interstitial H at the (211) twin boundary in θ-CuAl2, solute coverage of 2.71 nm⁻²; r2SCAN (remark: may include another fault beside the boundary); d_min(H-Al) 1.77 angstrom; grain boundary expansion relative to the clean boundary, measured along the boundary normal 0.05 angstrom